First-principles data

PBEsol run on CuGaBr₄, sheet, biaxially strained in plane by +1% finished: electron affinity χ = 4.6 eV
PBE run on AlCl3, sheet finished: electron affinity χ = 2.5 eV